crystal  symmetry  method  remark  result
Na₂Li₂MgZnTe₄  #8  DFT-PBEsol  doubtful  average electronic part of the relative permittivity 6.215; long-wavelength index of refraction (isotropic average) 2.493
CsKO8Br2  R-3m  DFT-PBEsol  -  average electronic part of the relative permittivity 2.479; long-wavelength index of refraction (isotropic average) 1.574; Δn (n_e − n_o) -0.009
ordered MgTe₀.₂₅S₀.₇₅  #38  SOGGA  -  average electronic part of the relative permittivity 4.526; long-wavelength index of refraction (isotropic average) 2.127
AlNbO₄  #15  DFT-PBEsol  -  average electronic part of the relative permittivity 5.751; long-wavelength index of refraction (isotropic average) 2.398